DFT results

[r²SCAN on HSE06 geometries] C (space group Fd-3m), Re on C's site, charge +1, spin 1, about Td symmetry, nucleus: C with 4 C at 1.52 to 1.55 Å, 3.93 Å from the atom with the most spin, mean of 12 alike (remark: in a test radical the isotropic part was over 25% off the all-electron value): A_iso(¹³C) = 1.66 MHz, ¹³C anisotropic hyperfine parameter b (A∥ = a + 2b) = 0.54 MHz
[DD-PBE0 on HSE06 geometries] 4H-SiC, arsenic at the silicon position adjacent to vanadium at the silicon position, 4H polytype, charge +1, spin 1/2, on the hexagonal site of Si and the quasi-cubic site of Si, about Cs symmetry, nucleus: C with 3 Si at 1.86 to 1.89 Å and 1 V at 1.94 Å, 1.94 Å from the atom with the most spin, mean of 2 alike: A_iso(¹³C) = -15.9 MHz, ¹³C anisotropic hyperfine parameter b (A∥ = a + 2b) = 0.81 MHz, spin density integrated over the atom's Voronoi cell = -0.019 electrons
[HSE06] c-BN, (C_B–O_N) defect complex, charge +1, spin 1/2, about C3v symmetry, nucleus: C with 3 N at 1.44 Å, part of the defect and with the most spin: A_iso(¹³C) = 207 MHz, ¹³C anisotropic hyperfine parameter b (A∥ = a + 2b) = 86.4 MHz, spin density integrated over the atom's Voronoi cell = 0.687 electrons, PAW-sphere s spin population of the atom = 0.044 electrons, spin-up minus spin-down p occupation in the atom's PAW sphere = 0.453 electrons